First-principles data

Crystal  Symmetry  Theory  Result  measured
YIrB  P21/c  r2SCAN meta-GGA  ρ_calc 9.32 g/cm3; signed distance to the hull of all other phases (positive above) 11 meV/atom; crystal binding energy relative to isolated atoms 6.63 eV atom⁻¹; DOS at the Fermi level 0.34 per eV per atom  -
FeGa3O6  C2/c  r²SCAN+rVV10  ρ_calc 5.66 g/cm3; signed distance to the hull of all other phases (positive above) 33 meV/atom; crystal binding energy relative to isolated atoms 5.12 eV atom⁻¹  -
Ga2RuO6  P21/c  r2SCAN meta-GGA  ρ_calc 5.93 g/cm3; signed distance to the hull of all other phases (positive above) 90 meV/atom; crystal binding energy relative to isolated atoms 4.70 eV atom⁻¹  -
In3As5F12  Cc  r²SCAN+rVV10  ρ_calc 4.43 g/cm3; signed distance to the hull of all other phases (positive above) 147 meV/atom; crystal binding energy relative to isolated atoms 3.71 eV atom⁻¹  -
MgNb2N4  Ima2  r²SCAN+rVV10  ρ_calc 5.14 g/cm3; signed distance to the hull of all other phases (positive above) 78 meV/atom; crystal binding energy relative to isolated atoms 6.11 eV atom⁻¹  -
Fe2AlSn  Fm-3m  r2SCAN meta-GGA  ρ_calc 7.58 g/cm3; signed distance to the hull of all other phases (positive above) 338 meV/atom; crystal binding energy relative to isolated atoms 3.88 eV atom⁻¹; DOS at the Fermi level 1.14 per eV per atom  -
MnF2  P-31m  r²SCAN+U  ρ_calc 3.99 g/cm3  MnF2 (rutile, P42/mnm): density = 3.925 g/cm³ (X-ray lattice constants)
TaMnSi2  Cmmm  r2SCAN meta-GGA  ρ_calc 9.09 g/cm3; signed distance to the hull of all other phases (positive above) 16 meV/atom; crystal binding energy relative to isolated atoms 5.59 eV atom⁻¹; DOS at the Fermi level 0.42 per eV per atom  -
TiCoZnSb2  Pm  r²SCAN+rVV10  ρ_calc 6.93 g/cm3; signed distance to the hull of all other phases (positive above) 46 meV/atom; crystal binding energy relative to isolated atoms 3.81 eV atom⁻¹; DOS at the Fermi level 0.08 per eV per atom  -
Ce2CoSe4  Pc  r2SCAN meta-GGA  ρ_calc 5.89 g/cm3; signed distance to the hull of all other phases (positive above) 42 meV/atom; crystal binding energy relative to isolated atoms 4.89 eV atom⁻¹  -
NbV2O6  C2/m  r²SCAN+U  ρ_calc 4.36 g/cm3; signed distance to the hull of all other phases (positive above) 12 meV/atom; DOS at the Fermi level 0.28 per eV per atom  -
Cr6Ru  P21/m  r2SCAN meta-GGA  ρ_calc 7.40 g/cm3; signed distance to the hull of all other phases (positive above) 22 meV/atom; crystal binding energy relative to isolated atoms 3.87 eV atom⁻¹; DOS at the Fermi level 0.18 per eV per atom  -